Simulation summary

[r2SCAN+rVV10] YTe2 (space group P4/nmm): mean Bader basin volume (Y) = 16.4 Å³, mean Bader basin volume (Te) = 35.2 Å³
[r²SCAN] Lu15ScO24 (space group C2): electrons per atom (filled shells, O 2p) = 4.9, band centre from the valence band top (filled shells, O 2p) = -2.10 eV
[r²SCAN] Ba2Ag5In4 (space group Fmmm): volume = 26.4 Å³/atom
[r2SCAN+rVV10] CsRbNa2Br4 (space group P2/m): hole mass (at 2° from [101]) = 1.4 m_e, hole mass (along b) = 4.4 m_e, hole mass (at 5° from [10−1]) = 7.9 m_e
[r²SCAN] Rb2BaPa2O7 (space group I4/mmm): mean electron mass = 16.00 m_e
[r²SCAN] Sr2ZnH6 (space group P-3m1): mean electron mass = 0.38 m_e
[r2SCAN+rVV10] Ca2ZnSb2 (space group P21/c): hole mass (along c) = 0.27 m_e, hole mass (along b) = 0.39 m_e, hole mass (along a) = 0.47 m_e
[r2SCAN+rVV10] AgBSe2 (space group P-1): elastic constant (C11) = 33.7 GPa, elastic constant (C12) = 14.1 GPa, elastic constant (C13) = 7.4 GPa, elastic constant (C22) = 48.4 GPa, elastic constant (C23) = 9.9 GPa, elastic constant (C33) = 22.4 GPa
[r²SCAN] Sr3Au4In2Ga2 (space group P-3m1): interband ε2 (0.5 eV) = 48, interband ε2 (0.75 eV) = 19, interband ε2 (1 eV) = 16, interband ε2 (1.25 eV) = 19, interband ε2 (1.5 eV) = 20, interband ε2 (2 eV) = 13
[r2SCAN+U] Tl2Fe2O7 (space group R-3m): electrons per atom (filled shells, Tl 6s) = 0.8, band centre from the Fermi level (filled shells, Tl 6s) = -6.28 eV, electrons per atom (filled shells, Tl 6p) = 0.7, band centre from the Fermi level (filled shells, Tl 6p) = -4.03 eV, electrons per atom (filled shells, Fe 3d) = 5.6, band centre from the Fermi level (filled shells, Fe 3d) = -6.20 eV
[r2SCAN+rVV10] BaInAs (space group Pnma): states at the Fermi level = 0.078 per eV per atom
[r²SCAN] Sr2(CN2)BrCl (space group Cm): distance to the next valence band = 0.02 eV